Computed values

1. Zr3Cu4Si2 on GaN(10-10): r2SCAN with HSE06 band edges (remark: this method failed its lab check) n-SBH 0.81 eV, p-SBH 2.34 eV
2. Hf3Pb on amorphous Al2O3: r2SCAN meta-GGA (remark: a learned potential made the glass) Φm of the separated electrode 3.715 eV, unrelaxed Wad 1.574 J/m^2